Relaxed structures from a DFT study of Cd on Ga's site at the threading screw (c-type) dislocation in GaN (P63mc)

They can include metastable forms and reference structures, such as a clean host or a free molecule. Learned potentials proposed many of the starting structures, and made any amorphous part.

The defect in the dipole's cell (CdGa335N336, charge -1), relaxed in r2SCAN:
672
Lattice="17.5781 -19.2567 2.5678 20.6375 19.2567 -2.5087 0 0 10.3674" pbc="T T T"
N 15.385 13.291 -1.392
N 16.969 10.53 -1.337
N 23.312 10.567 -1.303
N 24.896 13.331 -1.29
N 20.139 10.553 -1.242
N 18.547 13.313 -1.187
N 21.721 13.326 -1.158
N 23.292 16.094 -0.987
Ga 13.75 8.697 -0.916
Ga 26.521 8.73 -0.891
N 20.115 16.085 -0.943
Ga 15.347 11.449 -0.799
Ga 15.344 5.949 -0.657
Ga 24.917 5.995 -0.681
Ga 16.942 8.701 -0.682
Ga 23.327 8.732 -0.668
Ga 24.925 11.478 -0.732
Ga 20.135 8.719 -0.597
Ga 18.535 11.461 -0.617
Ga 21.729 11.472 -0.596
Ga 16.931 14.211 -0.573
Ga 18.541 5.963 -0.507
Ga 21.732 5.98 -0.512
Ga 20.124 14.214 -0.457
Ga 23.32 14.223 -0.507
Ga 16.953 3.213 -0.324
Ga 20.143 3.225 -0.276
Ga 23.322 3.246 -0.345
N 4.249 3.24 -0.247
Ga 18.509 16.957 -0.235
Ga 21.7 16.965 -0.22
Ga 12.198 0.462 0.023
Ga 15.385 0.468 -0.005
Ga 18.569 0.471 0.007
Ga 21.737 0.483 0.016
Ga 24.874 0.516 -0.009
N 32.843 3.266 0.006
N 7.494 3.228 0.062
N 9.264 0.388 0.237
Ga 2.632 2.288 0.236
Ga 23.388 -2.262 0.384
Ga 5.827 2.286 0.357
Ga 34.461 2.272 0.384
N 28.234 -3.203 0.48
Ga 13.826 -2.282 0.484
N 9.051 5.947 0.505
N 31.231 5.977 0.471
Ga 26.574 -2.232 0.608
Ga 31.288 2.266 0.629
N 29.587 3.218 0.627
N 10.619 8.7 0.697
N 29.655 8.737 0.732
Ga 24.982 -5.016 0.784
N 8.948 -3.144 0.778
N 10.738 3.212 0.811
Ga 32.88 5.037 0.85
N 7.43 -5.922 0.92
Ga 12.244 -5.022 0.91
Ga 10.634 -2.243 0.94
Ga 9.049 2.385 0.876
Ga 7.392 5.031 0.876
N 28.063 5.971 0.922
N 12.221 5.942 0.974
N 13.792 8.694 1.04
Ga 10.65 -7.769 1.141
Ga 26.564 -7.791 1.082
N 31.375 -3.18 1.134
N 26.484 8.736 1.065
Ga 28.145 -5.013 1.182
Ga 8.985 7.778 1.152
N 15.393 11.436 1.153
N 24.899 11.499 1.223
N 5.813 -3.163 1.318
N 26.489 3.184 1.326
Ga 29.713 5.019 1.3
N 15.371 5.919 1.3
N 24.898 5.962 1.273
N 16.964 8.685 1.272
N 23.311 8.725 1.286
N 18.553 11.465 1.336
Ga 29.739 -7.792 1.443
Ga 9.063 -4.983 1.364
N 13.8 3.136 1.44
Ga 10.582 5.023 1.393
N 18.551 5.933 1.448
N 21.728 5.951 1.443
N 20.137 8.708 1.357
N 21.724 11.482 1.358
N 16.977 14.227 1.382
N 23.308 14.254 1.448
Ga 7.478 -7.769 1.497
N 34.519 -3.172 1.517
Ga 29.729 -2.196 1.539
Ga 12.163 7.786 1.538
Ga 28.114 7.803 1.54
N 20.138 14.238 1.497
N 16.971 3.165 1.633
N 23.33 3.187 1.612
Ga 13.756 10.536 1.646
Ga 31.324 -5.042 1.673
N 7.163 -0.371 1.667
N 20.152 3.18 1.68
Ga 26.522 10.567 1.715
N 18.548 16.995 1.719
N 21.713 17.002 1.734
Ga 5.875 -5.03 1.786
N 4.164 -0.39 1.81
N 28.229 0.369 1.763
Ga 28.13 2.305 1.826
Ga 26.529 5.06 1.807
Ga 15.346 7.782 1.84
Ga 24.929 7.813 1.845
Ga 15.369 13.256 1.839
Ga 7.396 -2.252 1.892
N 1.024 -0.409 1.859
N 32.884 -0.38 1.888
N 36.07 -0.412 1.932
Ga 13.751 5.027 1.87
Ga 16.95 10.526 1.893
Ga 23.332 10.562 1.927
Ga 24.927 13.319 1.938
N 12.251 0.29 1.979
N 15.414 0.395 1.951
N 18.588 0.419 1.963
N 21.773 0.427 1.974
N 24.971 0.417 1.957
Ga 18.545 7.791 1.998
Ga 21.737 7.806 2.001
Ga 20.138 10.549 1.989
Ga 18.538 13.29 2.042
Ga 32.896 -2.294 2.144
N 29.507 -0.27 2.098
Ga 12.229 2.219 2.057
Ga 16.95 5.042 2.099
Ga 23.338 5.061 2.082
Ga 21.731 13.304 2.071
Ga 4.246 -2.279 2.191
N 2.619 2.351 2.192
Ga 20.146 5.052 2.163
Ga 23.319 16.058 2.24
N 15.408 -16.02 2.31
N 18.614 -16.021 2.255
N 17.017 -2.336 2.281
N 20.209 -2.325 2.264
N 23.413 -2.321 2.344
Ga 8.805 0.344 2.312
Ga 15.382 2.288 2.32
Ga 24.944 2.315 2.278
N 34.444 2.341 2.347
N 5.804 2.379 2.307
Ga 20.123 16.044 2.285
N 13.837 -2.36 2.436
Ga 18.565 2.301 2.399
Ga 21.754 2.31 2.396
N 17.005 -13.285 2.505
N 20.213 -13.284 2.514
N 18.614 -5.069 2.487
N 21.812 -5.062 2.536
N 18.609 -10.546 2.608
N 17.012 -7.809 2.632
N 20.213 -7.806 2.619
N 15.419 -5.078 2.586
N 26.649 -2.34 2.591
Ga 2.599 0.461 2.594
Ga 5.715 0.473 2.588
N 31.231 2.439 2.626
N 13.8 -13.272 2.653
N 23.424 -13.291 2.695
N 15.407 -10.545 2.685
N 21.815 -10.547 2.687
N 25.01 -5.052 2.74
Ga 17.008 -0.452 2.702
Ga 20.186 -0.444 2.705
Ga 23.377 -0.429 2.733
Ga 34.475 0.439 2.701
Ga 37.652 0.452 2.674
Ga 31.344 0.551 2.665
Ga 17.016 -16.973 2.806
N 13.813 -7.812 2.796
N 23.413 -7.802 2.757
Ga 13.847 -0.458 2.755
Ga 26.584 -0.426 2.751
N 8.963 2.27 2.832
N 7.421 5.058 2.83
N 32.85 5.087 2.807
N 25.015 -10.555 2.919
N 12.2 -10.531 2.909
N 12.232 -5.088 2.862
N 10.68 -2.42 2.9
N 26.601 -7.805 3.038
Ga 18.619 -3.199 2.98
Ga 21.809 -3.187 3.016
Ga 4.199 3.211 2.98
Ga 15.417 -14.223 3.126
Ga 18.606 -14.221 3.063
N 10.609 -7.767 3.098
N 28.205 -5.07 3.142
Ga 15.446 -3.209 3.069
Ga 10.717 -0.534 3.109
N 9.031 7.764 3.11
Ga 21.791 -14.221 3.15
Ga 17.016 -11.47 3.239
Ga 20.201 -11.466 3.242
Ga 17.03 -5.959 3.206
Ga 20.211 -5.95 3.184
Ga 25.011 -3.164 3.188
Ga 32.869 3.2 3.226
Ga 15.432 -8.717 3.343
Ga 18.615 -8.711 3.258
Ga 21.798 -8.706 3.325
Ga 23.395 -5.941 3.312
N 9.01 -4.989 3.325
Ga 7.376 3.178 3.275
N 29.633 5.045 3.262
Ga 13.83 -11.463 3.388
Ga 23.383 -11.469 3.405
N 29.786 -7.804 3.401
Ga 13.854 -5.972 3.385
Ga 12.303 -3.239 3.366
N 10.627 4.969 3.355
Ga 24.975 -8.713 3.54
N 7.433 -7.751 3.455
N 29.94 -2.475 3.481
N 12.205 7.75 3.496
N 28.068 7.802 3.497
Ga 12.239 -8.703 3.57
Ga 26.561 -5.952 3.605
N 31.42 -5.095 3.621
N 13.793 10.525 3.602
Ga 10.649 -11.465 3.678
Ga 10.655 -5.932 3.727
N 5.844 -4.979 3.744
Ga 28.2 -3.234 3.704
Ga 8.979 5.924 3.729
Ga 31.289 5.947 3.695
N 26.488 10.568 3.67
N 27.95 2.281 3.777
N 13.796 4.985 3.828
N 26.457 5.055 3.76
N 15.378 7.762 3.796
N 24.894 7.81 3.799
N 16.97 10.531 3.845
N 15.385 13.295 3.789
Ga 9.063 -8.694 3.9
Ga 28.151 -8.714 3.869
N 7.428 -2.171 3.85
Ga 29.636 3.214 3.861
Ga 10.573 8.699 3.924
N 20.139 10.554 3.942
N 23.312 10.566 3.881
N 24.895 13.331 3.894
Ga 29.751 -5.967 4.032
Ga 9.079 -3.164 3.983
N 12.242 2.177 4.002
Ga 10.565 3.138 4.004
N 23.304 5.042 4.035
N 18.554 7.778 3.951
N 21.725 7.797 3.954
Ga 29.702 8.72 3.96
N 18.545 13.315 3.997
N 21.721 13.326 4.025
Ga 7.477 -5.929 4.147
N 32.996 -2.26 4.092
N 4.254 -2.232 4.147
N 16.967 5.011 4.053
N 20.14 5.028 4.116
Ga 29.735 -0.695 4.168
N 24.871 2.284 4.229
Ga 12.154 5.932 4.201
Ga 28.109 5.972 4.151
N 20.115 16.087 4.241
N 23.291 16.095 4.197
N 15.383 2.247 4.274
N 21.726 2.276 4.35
Ga 13.75 8.699 4.268
Ga 26.522 8.729 4.293
Ga 31.404 -3.307 4.381
N 18.559 2.265 4.353
Ga 15.348 11.453 4.383
Ga 5.894 -3.175 4.543
N 2.643 0.501 4.547
N 5.847 0.534 4.521
Ga 15.345 5.949 4.527
Ga 24.921 5.991 4.502
Ga 16.942 8.702 4.501
Ga 23.328 8.73 4.516
Ga 24.925 11.477 4.452
N 31.32 0.43 4.617
N 37.671 0.492 4.628
Ga 26.504 3.264 4.557
Ga 20.135 8.719 4.587
Ga 18.534 11.463 4.566
Ga 21.729 11.472 4.588
Ga 16.928 14.215 4.611
Ga 34.516 -3.223 4.749
N 13.777 -0.507 4.712
N 16.978 -0.49 4.657
N 20.158 -0.482 4.659
N 23.313 -0.478 4.686
N 26.392 -0.487 4.709
N 34.493 0.483 4.656
Ga 13.744 3.2 4.663
Ga 18.542 5.963 4.676
Ga 21.733 5.979 4.672
Ga 20.123 14.216 4.726
Ga 23.319 14.223 4.677
N 17.006 -16.917 4.764
Ga 23.327 3.243 4.84
N 18.601 -3.225 4.935
Ga 7.505 -0.404 4.905
Ga 27.995 0.522 4.909
N 4.246 3.238 4.937
Ga 16.954 3.213 4.859
Ga 20.145 3.225 4.908
Ga 18.51 16.962 4.949
N 18.604 -14.175 5.017
N 15.394 -3.23 5.026
N 21.806 -3.222 4.973
Ga 4.254 -0.449 5.043
Ga 21.7 16.966 4.964
N 15.404 -14.179 5.082
N 21.8 -14.168 5.104
N 20.212 -5.964 5.138
N 25.016 -3.22 5.149
Ga 1.052 -0.461 5.088
Ga 32.879 -0.496 5.092
N 10.465 -0.405 5.09
N 17.006 -11.441 5.193
N 20.208 -11.439 5.196
N 18.61 -8.703 5.212
N 17.007 -5.965 5.16
Ga 36.079 -0.473 5.156
Ga 12.198 0.462 5.207
Ga 15.386 0.468 5.179
Ga 18.57 0.471 5.191
Ga 21.741 0.483 5.201
Ga 24.883 0.513 5.181
N 7.493 3.227 5.246
N 32.804 3.21 5.187
N 13.805 -11.438 5.343
N 15.406 -8.702 5.297
N 21.814 -8.706 5.279
N 13.797 -5.96 5.342
N 23.418 -5.966 5.269
N 12.168 -3.204 5.33
N 23.409 -11.452 5.359
N 9.262 0.387 5.421
Ga 2.628 2.287 5.42
Ga 15.41 -16.061 5.535
Ga 18.598 -16.051 5.483
N 12.2 -8.697 5.527
N 25.013 -8.723 5.496
Ga 17.01 -2.283 5.51
Ga 20.199 -2.278 5.491
Ga 5.824 2.285 5.541
N 10.608 -11.456 5.635
N 26.616 -5.966 5.563
Ga 23.388 -2.264 5.568
Ga 34.449 2.261 5.574
Ga 17.008 -13.303 5.734
Ga 20.192 -13.296 5.742
N 10.591 -5.932 5.687
Ga 18.613 -5.033 5.717
N 28.242 -3.185 5.655
Ga 13.826 -2.282 5.668
N 9.05 5.944 5.689
N 31.227 5.968 5.653
Ga 18.606 -10.544 5.838
N 28.199 -8.731 5.827
Ga 20.205 -7.786 5.849
Ga 15.427 -5.037 5.816
Ga 21.8 -5.028 5.764
Ga 26.567 -2.239 5.801
Ga 31.244 2.213 5.824
N 29.58 3.209 5.805
Ga 13.83 -13.3 5.883
Ga 23.375 -13.304 5.921
Ga 15.423 -10.546 5.915
Ga 21.792 -10.543 5.915
N 9.02 -8.695 5.857
Ga 17.019 -7.79 5.863
N 10.618 8.695 5.88
N 29.656 8.733 5.916
Ga 13.833 -7.79 6.026
Ga 23.391 -7.786 5.986
N 29.797 -5.955 5.988
Ga 24.982 -5.017 5.967
N 8.948 -3.144 5.962
N 10.737 3.211 5.995
Ga 32.863 5.009 6.031
Ga 24.977 -10.556 6.146
Ga 12.238 -10.543 6.136
N 7.43 -5.923 6.104
Ga 12.244 -5.022 6.093
Ga 10.634 -2.243 6.124
Ga 9.048 2.384 6.059
Ga 7.391 5.029 6.059
N 28.064 5.966 6.106
N 12.221 5.94 6.158
N 13.793 8.69 6.223
N 26.485 8.734 6.249
Ga 10.65 -7.769 6.325
Ga 26.566 -7.787 6.264
N 31.414 -3.174 6.298
Ga 8.983 7.775 6.335
N 15.4 11.42 6.336
Ga 28.149 -5.005 6.371
N 24.9 11.498 6.407
Ga 9.063 -4.984 6.548
N 5.813 -3.163 6.502
N 26.489 3.18 6.51
Ga 29.713 5.01 6.488
N 15.372 5.917 6.484
N 24.9 5.96 6.457
N 16.967 8.679 6.455
N 20.138 8.707 6.541
N 23.312 8.724 6.47
N 18.555 11.464 6.52
N 21.726 11.482 6.541
Ga 29.742 -7.787 6.629
N 13.8 3.135 6.624
Ga 10.581 5.022 6.577
N 18.553 5.93 6.631
N 21.729 5.949 6.626
N 16.979 14.227 6.566
N 23.31 14.253 6.631
Ga 7.478 -7.77 6.681
N 34.518 -3.163 6.708
Ga 29.746 -2.215 6.701
Ga 12.163 7.784 6.721
Ga 28.115 7.799 6.724
N 20.14 14.237 6.68
N 16.972 3.164 6.817
N 23.333 3.183 6.797
Ga 13.757 10.532 6.828
Ga 31.332 -5.023 6.867
N 7.162 -0.371 6.851
N 28.278 0.345 6.895
N 20.154 3.178 6.864
Ga 26.523 10.565 6.898
N 18.55 16.994 6.902
N 21.714 17.001 6.918
Ga 5.875 -5.03 6.97
N 1.02 -0.408 7.043
N 4.162 -0.39 6.994
Ga 28.13 2.287 6.999
Ga 26.53 5.054 6.991
Ga 15.347 7.78 7.024
Ga 24.93 7.811 7.028
Ga 15.383 13.235 7.024
Ga 7.395 -2.253 7.075
N 32.841 -0.353 7.072
N 36.058 -0.406 7.113
N 29.589 -0.273 7.094
N 15.414 0.394 7.135
N 18.59 0.418 7.147
N 24.994 0.409 7.145
Ga 13.751 5.026 7.054
Ga 16.955 10.518 7.077
Ga 23.333 10.561 7.11
Ga 24.928 13.318 7.121
N 12.251 0.289 7.162
N 21.779 0.425 7.158
Ga 12.229 2.219 7.241
Ga 18.547 7.787 7.182
Ga 21.739 7.805 7.184
Ga 20.14 10.548 7.172
Ga 18.541 13.291 7.225
Ga 32.891 -2.275 7.333
Ga 16.951 5.04 7.283
Ga 20.147 5.05 7.347
Ga 23.34 5.059 7.265
Ga 21.732 13.303 7.254
N 18.608 -16.023 7.439
Ga 4.246 -2.279 7.375
N 20.208 -2.326 7.448
N 2.616 2.351 7.376
Ga 23.321 16.057 7.423
N 15.394 -16.029 7.493
N 17.017 -2.336 7.464
N 23.411 -2.324 7.527
Ga 8.804 0.343 7.496
Ga 15.382 2.288 7.503
Ga 24.948 2.309 7.462
N 34.434 2.349 7.533
N 5.802 2.379 7.49
Ga 20.124 16.042 7.468
N 13.837 -2.361 7.62
Ga 18.566 2.3 7.582
Ga 21.757 2.308 7.58
N 16.999 -13.289 7.689
N 20.21 -13.286 7.697
N 18.612 -5.07 7.671
N 21.808 -5.063 7.719
N 13.787 -13.291 7.839
N 18.606 -10.549 7.792
N 17.01 -7.812 7.816
N 20.21 -7.807 7.802
N 15.419 -5.079 7.77
N 26.641 -2.354 7.778
Ga 2.596 0.462 7.777
Ga 5.715 0.473 7.772
N 31.204 2.445 7.806
N 23.422 -13.295 7.878
N 15.402 -10.551 7.869
N 21.812 -10.549 7.87
N 23.409 -7.806 7.941
N 25.002 -5.059 7.923
Ga 13.847 -0.459 7.939
Ga 17.008 -0.452 7.886
Ga 20.189 -0.444 7.888
Ga 23.388 -0.432 7.914
Ga 34.456 0.446 7.881
Ga 37.645 0.454 7.856
Ga 31.286 0.551 7.934
Ga 17.008 -16.974 7.99
N 13.812 -7.814 7.98
N 12.232 -5.089 8.046
Ga 26.626 -0.438 7.952
N 8.962 2.269 8.015
N 7.42 5.057 8.013
N 32.845 5.085 7.984
N 25.011 -10.563 8.102
N 12.199 -10.536 8.093
N 10.68 -2.421 8.084
Ga 18.603 -14.223 8.246
N 26.591 -7.824 8.219
Ga 18.619 -3.2 8.164
Ga 21.807 -3.188 8.2
Ga 4.198 3.211 8.163
Ga 15.412 -14.23 8.311
Ga 21.789 -14.223 8.334
N 10.609 -7.769 8.282
N 28.172 -5.119 8.323
Ga 15.445 -3.209 8.253
Ga 10.717 -0.535 8.293
N 9.029 7.762 8.293
Ga 17.013 -11.473 8.423
Ga 20.199 -11.467 8.426
Ga 18.613 -8.713 8.442
Ga 17.028 -5.96 8.389
Ga 20.209 -5.951 8.368
Ga 25.004 -3.17 8.374
Ga 32.852 3.196 8.414
N 29.631 5.048 8.449
Ga 15.429 -8.721 8.527
Ga 21.795 -8.709 8.509
Ga 23.388 -5.944 8.496
N 9.01 -4.99 8.509
N 29.92 -2.717 8.538
Ga 7.375 3.178 8.458
N 10.626 4.968 8.539
Ga 13.824 -11.474 8.571
Ga 23.38 -11.473 8.589
N 7.433 -7.752 8.639
N 29.785 -7.814 8.584
Ga 13.854 -5.974 8.569
Ga 12.303 -3.24 8.55
Ga 24.967 -8.723 8.724
N 12.204 7.748 8.68
N 28.067 7.804 8.68
Ga 12.238 -8.706 8.754
Ga 26.54 -5.977 8.791
N 31.441 -5.139 8.812
N 13.792 10.523 8.785
Ga 10.649 -11.471 8.862
Ga 10.655 -5.934 8.911
N 5.845 -4.979 8.928
Ga 28.179 -3.279 8.879
N 27.934 2.294 8.944
N 26.452 5.062 8.945
Ga 8.978 5.923 8.913
Ga 31.288 5.947 8.879
N 26.488 10.569 8.854
N 7.429 -2.171 9.034
Ga 29.623 3.213 9.048
N 13.796 4.984 9.011
N 15.378 7.761 8.979
N 24.892 7.812 8.982
Ga 9.063 -8.696 9.084
Ga 28.148 -8.719 9.052
N 18.554 7.778 9.135
N 21.724 7.798 9.137
Ga 10.572 8.697 9.108
Ga 29.702 8.721 9.143
Ga 29.747 -5.974 9.205
Ga 9.079 -3.165 9.166
N 12.241 2.176 9.185
Ga 10.565 3.137 9.187
N 16.966 5.011 9.237
N 23.301 5.044 9.218
Ga 7.478 -5.93 9.331
N 32.975 -2.252 9.288
N 4.255 -2.233 9.331
N 20.138 5.028 9.3
Ga 28.106 5.975 9.334
N 24.864 2.287 9.413
Ga 12.154 5.931 9.385
Cd 29.8 -0.84 9.533
N 15.382 2.247 9.457
N 18.557 2.265 9.537
N 21.723 2.277 9.533
Ga 31.391 -3.343 9.556
Ga 5.895 -3.176 9.726
N 2.65 0.502 9.729
N 5.85 0.535 9.704
Ga 26.495 3.27 9.737
N 16.977 -0.49 9.84
N 20.155 -0.482 9.842
N 34.546 0.495 9.832
N 37.69 0.495 9.81
Ga 13.743 3.2 9.847
N 17.001 -16.915 9.947
Ga 34.512 -3.221 9.927
N 13.777 -0.508 9.895
N 23.306 -0.479 9.866
N 26.391 -0.474 9.907
N 31.483 0.612 9.885
N 18.601 -3.226 10.119
Ga 7.506 -0.404 10.089
Ga 28.005 0.551 10.097
N 18.602 -14.175 10.201
N 15.394 -3.23 10.209
N 21.806 -3.222 10.157
Ga 4.259 -0.45 10.227
N 15.403 -14.178 10.266
N 21.799 -14.169 10.288
N 17.006 -5.965 10.344
N 20.212 -5.964 10.322
N 25.017 -3.219 10.334
Ga 1.062 -0.461 10.271
Ga 32.935 -0.465 10.288
Ga 36.105 -0.474 10.34
N 10.465 -0.405 10.274
N 17.005 -11.441 10.376
N 20.207 -11.439 10.379
N 18.61 -8.703 10.395
N 23.407 -11.454 10.543
N 13.804 -11.438 10.525
N 15.405 -8.702 10.481
N 21.813 -8.706 10.463
N 13.797 -5.96 10.525
N 23.418 -5.966 10.453
N 12.168 -3.204 10.514
Ga 15.405 -16.06 10.72
Ga 18.595 -16.051 10.666
N 12.2 -8.697 10.71
N 25.01 -8.727 10.68
Ga 17.01 -2.283 10.693
Ga 20.198 -2.278 10.675
N 10.608 -11.456 10.819
N 26.608 -5.976 10.751
Ga 17.007 -13.303 10.918
Ga 20.191 -13.297 10.926
N 10.591 -5.932 10.871
Ga 18.613 -5.033 10.9
Ga 21.8 -5.027 10.948
Ga 18.606 -10.544 11.022
N 9.02 -8.694 11.04
N 28.196 -8.735 11.01
Ga 17.019 -7.79 11.046
Ga 20.205 -7.787 11.032
Ga 15.427 -5.037 11
Ga 13.826 -13.301 11.064
Ga 23.374 -13.305 11.105
Ga 15.422 -10.546 11.098
Ga 21.791 -10.543 11.099
Ga 13.833 -7.79 11.21
Ga 23.39 -7.786 11.17
N 29.79 -5.965 11.166
Ga 24.976 -10.558 11.331
Ga 12.237 -10.544 11.32
